| formula | symmetry | system | theory | remark | result | experimental value |
|---|---|---|---|---|---|---|
| CaRh2GeP | #107 | neutral phosphorus antisite on the germanium site, simulation box of 25 atoms | r2SCAN | - | mean outward shift of the defect site's first shell of neighbours -0.071 Å; largest shift of a host atom 0.075 Å | - |
| Rb2HOCl | P21/m | - | LDA | doubtful: it includes the strain energy of another functional's geometry | formation energy -1.9 eV/atom | - |
| MgYSn2 (100) | #139 | 9.0 Å thick film | HSE06 | doubtful: it includes the strain energy of another functional's geometry | surface energy 0.7 J/m2 | - |
| Cu2Ti3O8 | #12 | antimony atom occupying a titanium lattice site (site 1 of 2), sublattice concentration 1/6 | r2SCAN+D3(BJ)-ATM | not the ground state | substitution energy 5.5 eV | - |
| SiN2 | #205 | ruthenium atom occupying a silicon lattice site, sublattice concentration 1/16 | r2SCAN+rVV10 | doubtful: it includes the strain energy of another functional's geometry | substitution energy 5.5 eV | - |
| BaCd2 | Imma | La substituting for Ba, 1 in 8 | r2SCAN+SOC | - | density of states within about 0.4 eV of the Fermi level 0.763 states/eV per atom | - |
| PtAu (10-10) | #194 | 7.3 Å thick film | HISS | doubtful: it includes the strain energy of another functional's geometry | surface energy 1.2 J/m2 | - |
| HgSb2 | #141 | - | r2SCAN | - | lattice constant a 5.863 Å; lattice constant c 9.569 Å; density 8.968 g/cm³; mean distance to the nearest neighbour 3.017 Å; shortest distance between two atoms 2.993 Å | - |
| Zr3CN | #44 | - | AM05 | - | density of states within about 0.4 eV of the Fermi level 0.435 states/eV per atom | - |
| BaCaCdPAs | Cmc21 | (010) surface, 8.6 Å film | SCAN | - | ionization potential 2.4 eV | - |
| K2AuAgO4 (010) | #38 | 4.3 Å thick film | LDA | doubtful: it includes the strain energy of another functional's geometry | surface energy 0.3 J/m2 | - |
| zinc-blende beryllium sulfide | #216 | - | TPSS | - | computed widest gap near the Fermi level 3.234 eV; computed gap between filled and empty levels 3.234 eV | band gap 5.5 eV |
| La3Ru2Cu4 (010) | #12 | 4.2 Å thick film | r2SCAN | - | mean distance to the nearest neighbour 2.442 Å; distance between the film's outermost nuclei 3.984 Å; shortest distance between two atoms 2.349 Å | - |
| TiAu2Cu | P4/mmm | (110) surface, 8.4 Å film | HSE06 | - | magnetic moment 0.3 μB/atom | - |
| IrGa4Al | I4/mcm | - | r2SCAN | - | volume 17 Å³/atom | - |
| L12 Ni3Fe | Pm-3m | (311) surface, 6.3 Å film | SevenNet-l3i5 (machine-learned potential) | - | surface energy 2.4 J/m2 | - |
| NbMo2Se6 | - | neutral niobium antisite on the molybdenum site (site 2 of 2) in a sheet, 27-atom cell, μi = μi(pure element) | PBEsol | - | formation energy -0.4 eV | - |
| Ti3InN2 | #194 | neutral indium monovacancy, simulation box of 48 atoms | PBEsol+DMFT | - | largest lasting moment of a d shell in the paramagnet 0.174 μB; largest instantaneous moment of a d shell 1.536 μB | - |
| Pt2Al3 | #164 | tin atom occupying an aluminum lattice site (11-fold site), sublattice concentration 1/27 | PBEsol | - | substitution energy 1.2 eV | - |
| Ti3FeN (110) | #63 | 8.6 Å thick film | r2SCAN | - | surface energy 2.5 J/m2 | - |
| CsLiTeCl6 | P312 | neutral Cl vacancy, 27-atom cell, from the pure elements | LAK | doubtful: it includes the strain energy of another functional's geometry | formation energy 1.9 eV | - |
| Y4BiTe3 | I4/mmm | (100) surface, 15.3 Å film | HSE12s | - | work function 3.1 eV | - |
| In3BiTe4 | #139 | - | PET-MAD-S 1.6 (machine-learned potential) | - | shear modulus (Hill average) 15.19 GPa; Young's modulus (Hill average) 40.25 GPa; elastic constant C11 81.33 GPa; elastic constant C12 23.33 GPa; elastic constant C13 15.94 GPa; elastic constant C33 73.15 GPa | - |
| In2SeS (100) | #10 | 18.5 Å thick film | PBEsol | doubtful | work function 5.2 eV | - |
| Ti5In | #189 | neutral indium antisite on the titanium site (next to 2 In and 10 Ti), simulation box of 36 atoms | PBEsol | - | density of states within about 0.4 eV of the Fermi level 1.147 states/eV per atom | - |
| YScCu2Ga2 | P-3m1 | (11-20) surface, 4.2 Å film | HSE06 | doubtful: it includes the strain energy of another functional's geometry | surface energy 1.5 J/m2 | - |
| Ca2AgN | Cmcm | (110) surface, 10.4 Å film | HISS | - | computed band gap 0.0 eV | - |
| Ga2Al3PAs4 (11-20) | #160 | 6.0 Å thick film | r2SCAN | - | surface energy 0.9 J/m2 | - |
| PtPd9Zn2 | #123 | neutral platinum antisite on the zinc site, simulation box of 48 atoms | HSE06 | - | density of states within about 0.4 eV of the Fermi level 0.816 states/eV per atom | - |
| HfSn2Se6 | #164 | neutral selenium antisite on the tin site, simulation box of 36 atoms | HISS | - | computed widest gap near the Fermi level 1.423 eV; computed gap between filled and empty levels 1.423 eV | - |
| HfTiMo2N4 | C2/m | (010) surface, 7.2 Å film | PBEsol | - | surface energy 2.6 J/m2 | - |
| Hf2ZrSiC4 | #156 | boron atom occupying a silicon lattice site, sublattice concentration 1/4 | HSE06 | doubtful: it includes the strain energy of another functional's geometry | substitution energy 2.0 eV | - |